Simulation summary

adsorbate-free Ir(111), band of the skeletal bend at CH bonded to two C and Ir (mixed with the bend of CH bonded to two C and Ir; skeletal bend at Ir bonded to two C and 9 Ir; the highest in wavenumber of 4 such; 2 modes per cell) at the reacting site after the step RuCp2 → Ru(C5H5)* + C5H5*, cell covering 1.0 square nanometres; DFT (PBEsol) (remark: such values missed their lab check in r2SCAN+rVV10; the product may have lower forms); harmonic freq. (intensity-weighted avg.): 745 cm⁻¹
H2O2/HF oxidation of the Ge-Ge bond in Ge(OH)3-GeH3, a cluster model of germanium, in water, 3 extra explicit H2O, preassociated etchant at 1 mol/L, multistep oxidation; ωB97M-V/C-PCM//B3LYP-D4 (remark: this method missed its lab check); G(reactant complex) − G(separated reactants) at 25 °C: 14.5 kJ mol⁻¹; relative Gibbs energy of transition state 1 with respect to the separated reactants, Ge-O bond forming, Ge-Ge bond breaking and 2 H transfers, at 25 °C: 75.2 kJ mol⁻¹; G(intermediate) − G(separated reactants) at 25 °C (bond cleaved, no new bond in its place): 37.7 kJ mol⁻¹; Gibbs energy of the second transition state relative to the separated reactants (Ge-O forms, O-O breaks and 3 H transfers, 25 °C): 114.1 kJ/mol; G_rel of the product complex (25 °C, reference: infinitely separated reactants): -362.4 kJ mol⁻¹
α-cristobalite SiO2(101) surface with 4.9 NH2/nm², band of the symmetric N-H stretch of weakly hydrogen-bonded NH2 bonded to Si (2 modes per cell) at the reacting site after the step N-H* + HfCl4 → N-HfCl3* + HCl, cell covering 1.6 square nanometres; HSE06-D3(BJ) (remark: such values missed their lab check in r2SCAN+rVV10; one of several forms of this termination; the product may have lower forms); harmonic freq. (intensity-weighted avg.): 3519 cm⁻¹
RhSi in Pnma, C trapped at a vacancy of Si; PBEsol on rescaled r²SCAN geometries (remark: not checked against measurements); common logarithm of the vacancy content per matrix atom that puts half of the C in C–vacancy complexes at 100 °C: -32.5; common logarithm of the vacancy content per matrix atom that puts half of the C in C–vacancy complexes at 400 °C: -18.3; common logarithm of the vacancy content per matrix atom that puts half of the C in C–vacancy complexes at 800 °C: -11.7
Zr(CH3)I3_ads + H_ads → ZrI3_ads + CH4_ads on the Al-terminated D023-ZrAl3(110) surface; r²SCAN+rVV10//rev-vdW-DF2 (remark: this method puts whole depositions too far uphill); surface reaction energy ΔE, each adsorbate in its own cell: 0.28 eV
GaEt3 adsorbed on Ge(100)-(2×1), with one Cl on each dimer atom, adsorbed without dissociation, 0.78/nm²; HSE06-D3//r²SCAN+rVV10 (remark: not checked against measurements; at best metastable, as a reacted form is lower in r2SCAN+rVV10); adsorbate binding energy Eb (more negative = stronger binding): -0.58 eV
zinc-blende InAs in F-43m, Bi on As's site, neutral; HSE06 (partly with r²SCAN force constants) + T-matrix and Boltzmann transport (remark: the same calculation in r2SCAN missed its lab check); phononic thermal conductivity at 300 K with 1 × 10¹⁷ defects per cubic centimeter: 27.2 W/(m·K); phonon thermal conductivity at 300 K and a defect density of 1 × 10¹⁸ cm⁻³: 26.5 W/(m·K); lattice thermal conductivity at 300 K for a defect concentration of 1 × 10¹⁹ cm⁻³: 22.8 W/(m·K); lattice thermal conductivity at 300 K for a defect concentration of 1 × 10²⁰ cm⁻³: 14.9 W/(m·K); lattice thermal conductivity (LTC) with 1 × 10^21 defects/cm^3 at T = 300 K: 7.27 W/(m·K)
a-In–Ga–Zn–O with cation ratio In:Ga:Zn = 3:1:2, O atom (bonded to 2 In and 1 Ga; 3.80 Å from the defect) at an O vacancy holding one H (charge -1; as H on metal; the missing O was bonded to 1 In and 3 Zn; nearest metals Zn at 1.7 Å, Zn at 1.9 Å, In at 2.0 Å, Zn at 2.1 Å and Zn at 3.3 Å); r2SCAN meta-GGA (remark: not checked against measurements; a learned potential made the glass; it may ionize in a larger cell; metals trap two of the electrons, and in HSE06 such forms are almost never as stable as charge +1; without the cell's charged background, about 0.2 eV higher per unit of positive charge; with the core hole its sign may differ); initial-state contribution to the O 1s binding energy shift from the average over O atoms in the defect-free film: 0.00 eV; change in the atom's initial-state O 1s binding energy on introducing the defect: 0.06 eV
boron nitride in F-43m, substitutional Mg impurity at the B site adjacent to a substitutional C impurity at the B site, charge -1, spin 1/2, about C1 symmetry, nucleus: N with 3 B at 1.49 to 1.50 Å, 2.09 Å from the atom with the most spin; r²SCAN on HSE06 geometries (remark: this charge is never the stable one; in a test radical the isotropic part was over 25% off the all-electron value); ¹⁴N isotropic hyperfine coupling constant: 73.8 MHz; nitrogen-14 anisotropic hyperfine parameter (A∥ − a)/2: 9.56 MHz
4H-SiC(000-1) surface with each topmost C atom capped by one H atom, surface C atom (bonded to 3 Si, and to O of the adsorbate; level with the adsorbate-free surface's top heavy atom) beside reacted O2 (turned into HO2 (with H from the slab, on C)), surface coverage 1.02 nm⁻²; r²SCAN+rVV10 (remark: other products may be lower); C-Si bond length (min): 1.90 Å; d_max(C–Si): 1.91 Å; bond length between surface C and adsorbate O: 1.43 Å
an extra Ag atom in amorphous W39Si23N38, relaxed from the largest voids, mean over sites; PBEsol on r²SCAN geometries (remark: not checked against measurements; a learned potential made the glass; an estimate, as the glass settled further at some sites); incorporation energy with respect to bulk Ag: 0.68 eV
luzonite Ga3AlAs4 in P-43m, interstitial Pd, an ordered alloy, with the pure elements as reservoirs; rev-vdW-DF2 with HSE06 band edges (remark: a lower state may be missing; not checked against measurements); defect formation energy at mid-gap: 1.20 eV; stable charge state q at midgap EF: 0.00 e
clean (-111)-oriented monoclinic ZrO2 surface, surface Zr atom (bonded to 6 O and H; 0.9 Å below the adsorbate-free surface's top heavy atom) beside intact adsorbed SiHCl3, surface coverage 0.75 nm⁻²; r²SCAN ΔSCF on r²SCAN+rVV10 geometries (remark: its lab check passed, but had no case like this; its calibration, in a metal, may not carry over; at best metastable, as a reacted form is lower; less sure for a transition metal in a compound); binding energy Eb of the zirconium 3d5/2 level with respect to the vacuum level of the surface without adsorbates (calibrated to one measured line): 186.44 eV
CHCCHCC* → CHCC* + CHC* on the Al/Ir-terminated IrAl(110) surface with 15.6 preadsorbed Al atoms/nm², 1.02 nm² of surface per periodic cell; r²SCAN+rVV10//rev-vdW-DF2 (remark: the same calculation in rev-vdW-DF2 missed its lab check on clean surfaces' barriers; the surface itself rearranges; the barrier may be too high, as the path starts above the reactants' lowest state); Ea from the adsorbed reactant: 1.84 eV
interstitial hydrogen near the interface between Si2N2O and Si(001), 0.4 Å from interface 2 in a-Si2N2O, bonded to 1 N for q = +1 and to 1 N for q = -1; r2SCAN meta-GGA (remark: one site in one model; shallow levels aren't counted); thermodynamically stable charge state across the entire band gap of Si: 1 e
an O vacancy near the interface of amorphous La2O3 on amorphous HfO2, 1.2 Å into the amorphous HfO2 from interface 2, at a site bonded to 3 Hf + 1 La; HSE06 hybrid DFT (remark: one site in one model; this method missed its lab check); Fermi contact coupling of 177Hf at the atom carrying the most spin, charge state +1: 67.5 MHz
a-In-W-O (In:W = 14:1) containing an H_i defect, q = -1, H–In = 1.74 and 2.16 Å, nearest O at 2.41 Å from H; r2SCAN meta-GGA (remark: a learned potential made the glass; this method's wavenumbers just missed their lab check); wavenumber of the stiffest harmonic H mode: 1678 cm⁻¹; net atomic charge of H from Bader analysis: -0.38 e
loss of one H atom from adsorbed CH3OH to the Mo(110) surface, leaving CH2OH* and H*, at a PF3 precoverage of 3.6 per nm², 1.12 nm² of surface per periodic cell; rev-vdW-DF2; length of the breaking C-H bond in the transition state: 1.50 Å; ν‡ (magnitude of the imaginary frequency, fixed slab): 1088 cm⁻¹; net adsorbate charge at the transition state from Bader analysis: -0.26 e; ΔE_ZPE‡ for the forward reaction: -0.18 eV
scandium trialuminide in Pm-3m, L12 structure, uniaxial-strain loading normal to (110) (transverse strains zero); r2SCAN meta-GGA; d(Al–Sc) of the most stretched bond at tensile strain ε = 0%: 2.887 Å; d(Al–Sc) of the most stretched bond at tensile strain ε = 1.2%: 2.922 Å; d(Al–Sc) of the most stretched bond at tensile strain ε = 3%: 2.974 Å; d(Al–Sc) of the most stretched bond at tensile strain ε = 6%: 3.060 Å; d(Al–Sc) of the most stretched bond at tensile strain ε = 9%: 3.147 Å; d(Al–Sc) of the most stretched bond at tensile strain ε = 12%: 3.233 Å
HCOOH adsorbed on fluorinated bixbyite Y2O3(111), with 3.1 bridging F per nm², coverage 0.52 per nm², intact; r²SCAN+rVV10 (remark: at best metastable, as a reacted form is lower in r2SCAN+rVV10); total Bader charge summed over the adsorbate atoms, net of nuclear charge: -0.26 e; ΔE_vac on adsorption: 0.19 eV
gaseous TeBr2, name: tellurium dibromide; binary-encounter-Bethe (BEB) theory on G0W0 levels//ωB97X-D3(BJ) (remark: not checked against measurements); electron ionization (EI) cross-section peak energy: 56 eV
gas-phase abstraction reaction between Al(N(CH3)2)3 and oxygen atoms producing Al(CH3NCH2)(N(CH3)2)2 plus OH; ωB97M-V//ωB97X-D3(BJ) (remark: this method missed its lab check on activation energies; the saddle lies below the separated products); activation enthalpy at 298 K relative to the separated reactants on the triplet surface: -163.6 kJ mol⁻¹
aqueous conversion of [Ba(NO3)(OH)(H2O)7] (roughly tricapped trigonal prismatic, singlet, ligand bound by 1 O) to [Ba(NO3)(OH)(H2O)6] (dodecahedral, singlet, ligand bound by 1 O), balanced by liquid water; ligand, in any protonation state: nitrate; ωB97M-V/SMD//B3LYP-D4 with no outer waters (remark: not checked against measurements); Gibbs energy change under standard-state conditions at 25 °C: 0.7 kJ mol⁻¹
alpha-aluminum oxide, substitutional Y impurity at the Al site adjacent to a substitutional Mg impurity at the Al site, charge +2, spin 3/2, about C1 symmetry, nucleus: Al with 6 O at 1.83 to 2.00 Å, 1.89 Å from the atom with the most spin; HSE06 hybrid DFT; ²⁷Al CQ: -3.10 MHz; electric field gradient asymmetry parameter: 0.10; ∫(ρ↑ − ρ↓) dV over the atom's Voronoi cell: -0.009 electrons; PAW-sphere s spin population of the atom: -0.003 electrons; p-orbital spin population in the atom's PAW sphere: -0.005 electrons; atomic d spin population ρd (PAW sphere): -0.002 electrons
wurtzite gallium nitride, substitutional Mn impurity at the Ga site adjacent to a substitutional B impurity at the Ga site, charge +1, spin 3/2, about C1 symmetry, nucleus: Ga with 4 N at 1.93 to 2.00 Å, 3.11 Å from the atom with the most spin; HSE06 hybrid DFT; ⁶⁹Ga quadrupolar coupling constant CQ: 15.2 MHz; electric field gradient asymmetry parameter: 0.54; ∫(ρ↑ − ρ↓) dV over the atom's Voronoi cell: 0.008 electrons; PAW-sphere s spin population of the atom: 0.003 electrons; p-orbital spin population in the atom's PAW sphere: 0.006 electrons
F-43m AlAs containing 3.4×10²⁰ cm⁻³ of Se_As defects (1.56% of As sites), periodically doped with neutral impurities, r2SCAN cell parameters from before doping, excluding SOC; LAK on r²SCAN geometries (remark: not checked against measurements); doping-induced energy shift of the bottom level of the split CB edge manifold: -0.081 eV; spectral weight of the lowest CBM-derived level: 32 %; conduction band edge shift ΔEc on doping (second-lowest split level): -0.001 eV; unfolding weight of the second CBM sublevel in order of increasing energy: 67 %
uncoated rutile-phase SnO2(110), ordered monolayer of the thiol C6H6S (R-SH → RS* + H*, R = phenyl, H* on a surface anion), 3.11 molecules/nm², 2 per cell; rev-vdW-DF2 (remark: this kind of calculation missed its lab check; sensitive to the slab's thickness; such changes were mostly too negative); coating-induced work function change Δφ from the vacuum level shift under flat-band conditions: -1.32 eV
In_Si associated with H near the interface between SiO2 and Si(001), model 3, 3.4 Å on the silicon side of interface no. 1; HSE06 hybrid DFT (remark: one site in one model; shallow levels aren't counted); thermodynamically stable charge state across the entire band gap of Si: 0.00 e
gaseous C6F6, name: hexafluorobenzene; G0W0@ωB97X-D3(BJ)//ωB97X-D3(BJ) (remark: not checked against measurements); negative of the energy of occupied level 10 relative to vacuum, counted from the highest, degenerate levels grouped: 20.3 eV; negative of the energy of occupied level 11 relative to vacuum, counted from the highest, degenerate levels grouped: 20.6 eV; negative of the energy of occupied level 12 relative to vacuum, counted from the highest, degenerate levels grouped: 20.6 eV; negative of the energy of occupied level 13 relative to vacuum, counted from the highest, degenerate levels grouped: 22.5 eV; negative of the energy of occupied level 14 relative to vacuum, counted from the highest, degenerate levels grouped: 25.4 eV; negative of the energy of occupied level 15 relative to vacuum, counted from the highest, degenerate levels grouped: 28.6 eV
AlH2(dmap) adsorbed on Ni(111), dmap: 1-dimethylamino-2-propoxide; RPBE//rev-vdW-DF2 (remark: the same calculation in rev-vdW-DF2 missed its lab check on binding energies; some starts fell apart, so it may be short-lived); ΔG_ads (harmonic approximation, 200 °C, 10 Pa): 0.63 eV; ΔG_ads (harmonic approximation, 300 °C, 10 Pa): 0.91 eV; ΔG_ads (harmonic approximation, 400 °C, 10 Pa): 1.19 eV
an O vacancy near the interface of SiO2 on relaxed Si0.25Ge0.75(001), 5.4 Å into the amorphous SiO2 from interface 1, total charge 0, reaction: Si-Si + H2 → Si-H + H-Si; HSE06 hybrid DFT (remark: one path at one site in one model; not checked against measurements); formation energy of the initial state from the neutral site and gas-phase H2: 0.22 eV; transition-state energy relative to the isolated neutral site and gas-phase H2: 2.41 eV; final-state energy relative to the isolated neutral site and gas-phase H2: -0.87 eV
CaMgSi2O6 with an amorphous structure, reaction Si-O + HF → Si-F + H-O of one molecule with one Si-O bond, attack on Si with 4 O ligands, at one bond of length 1.62 Å selected for a low TS, leaving O attached to 1 Si and 2 Mg at 110° and 120° relative to the bond; PBE0-D3(BJ) on r²SCAN+rVV10 geometries (remark: not checked against measurements; a learned potential made the glass; other bonds change too; the search is unsure in glasses with a metal); initial-state energy (molecule next to the bond) referenced to the free gas and the bare glass: -0.42 eV